We ran r2SCAN+rVV10 on a single Au atom adsorbed at a close-packed step of Pt(100) (remark: this method missed its lab check on metal adatoms; the program warned about an electronic state) and found that its E_ads at the step foot (vs. free atom, negative = bound) is -4.002 eV.

When one W adatom at the triangular-microfaceted B step of the Ir(111) surface is calculated with RPBE (remark: the same calculation in r2SCAN+rVV10 missed its lab check on metal adatoms; the adatom is metastable, as it's lower once it enters or rearranges the surface), the E_ads at the step foot (vs. free atom, negative = bound) is -7.070 eV.

We ran r2SCAN+rVV10 on a single Sb adatom at an A step (with a square microfacet) of Au(111) (remark: not checked against measurements) and found that its E_ads at the step foot (vs. free atom, negative = bound) is -3.916 eV.

We ran r2SCAN+rVV10 on a single Rh adatom at an A step (with a square microfacet) of Ag(111) (remark: this method missed its lab check on metal adatoms; the adatom is metastable, as it's lower once it enters or rearranges the surface) and found that its E_ads at the step foot (vs. free atom, negative = bound) is -3.824 eV.